According to r2SCAN+rVV10, (ClF2)(BF4) [P2_1/c] has a calculated least direct gap of 4.03 eV.
At the HSE06 hybrid DFT level, cesium potassium iodide (Cs2KI3) [P-3m1] shows a calculated least direct gap of 4.93 eV, a calculated band gap with spin-orbit coupling of 4.60 eV and a calculated least direct gap with spin-orbit coupling of 4.60 eV.